crystal  system  functional  remark  result
freestanding (111)-oriented monoclinic ZrO2 (P21/c) thin film with a thickness of 5 cation layers  H2O coverage of 5 per 49 Å² on each side  one-shot HSE06 on r²SCAN+rVV10 orbitals and geometries  this method missed its lab check; some molecules are loosely bound and turn easily; sensitive to the arrangement of H; the k-mesh can miss a band edge  ionisation energy (from the bulk band edge, mean of both faces) 6.23 eV
unsupported (101) nanosheet comprising 8 cationic layers of orthorhombic Pca21-HfO2  polar axis [001], NH occupying surface O sites at a coverage of 3 per 36 Å² on each face  HSE06 on r²SCAN+rVV10 geometries  not checked against measurements; it may have no barrier to the lower form; sensitive to the arrangement of H; only metastable; the k-mesh can miss a band edge  ionisation energy (polarization's positive face) 4.16 eV; ionisation energy (polarization's negative face) 6.13 eV; electron affinity (polarization's positive face) 0.91 eV; electron affinity (polarization's negative face) 2.87 eV; calculated band gap (counting any surface states) 3.26 eV
freestanding (111)-oriented monoclinic Hf0.5Zr0.5O2 (P21/c) thin film with a thickness of 3 cation layers  alternating Hf and Zr planes, in-plane lattice parameters relaxed, as-cut areas used, clean surfaces  HSE06 on r²SCAN+rVV10 geometries  this method missed its lab check; the k-mesh can miss a band edge  ionisation energy (from the bulk band edge, mean of both faces) 7.99 eV
free-standing brookite TiO2 nanosheet with (001) faces and 6 cation layers  NH3 adsorbed on both surfaces at 1 per 50 Å² each, indexed to lattice parameters 9.2, 5.4 and 5.1 Å  r²SCAN+rVV10  the same calculation in HSE06 missed its lab check; sensitive to the arrangement of H; the k-mesh can miss a band edge  ionisation energy (from the bulk band edge, mean of both faces) 6.39 eV